At the transition-state theory on rev-vdW-DF2//r2SCAN+rVV10 (no better than guessing on published processes) level, the initial uptake of HfCl4 after the inhibitor (dimethylamino)trimethylsilane (100 Pa; a full layer wherever it stays) on Cu2O(100) with 5.6 bridging OH per nm² (a model of copper's native oxide) versus amorphous SiO2 with 4.1 OH per nm² (precursor at 10 Pa) (remark: this method missed its lab check on sticking probabilities; first steps on ideal surfaces, not a film's selectivity; one patch of a glass that a learned potential made; the limits are for a further step that takes 1 s or no time; the slab has a lower form; this approach missed its lab check on selectivity; uptake on SiO2 may be too high; uptake on oxidised Cu is rough) shows a lower limit of log10 of the uptake rate on oxidised Cu over that on SiO$_{2}$ at 150 °C of -6.1, a lower limit of log10 of the uptake rate on oxidised Cu over that on SiO$_{2}$ at 250 °C of -4.3, an upper bound on log10(r$_{ox}$-Cu/r_SiO$_{2}$) at 150 °C of -2.2 and an upper bound on log10(r$_{ox}$-Cu/r_SiO$_{2}$) at 250 °C of -1.9.